Computed values

Task: estimate the DFT (r2SCAN) result for rhombohedral GaAu2AgSc4 (R-3m, No. 166).
Answer: shear modulus 37.9 GPa, Young's modulus 101 GPa, Poisson ratio 0.33, density 8.05 g/cm³, hydrostatic bulk modulus 101 GPa and universal anisotropy index 1.1

Q: What does r²SCAN+rVV10 give for tetragonal SmTl9Te6 (I4/m, No. 87)?
A: The shear modulus is 16.0 GPa, the Young's modulus is 41.0 GPa, the Poisson ratio is 0.28, the density is 8.77 g/cm³, the hydrostatic bulk modulus is 30.7 GPa and the universal anisotropy index is 0.04.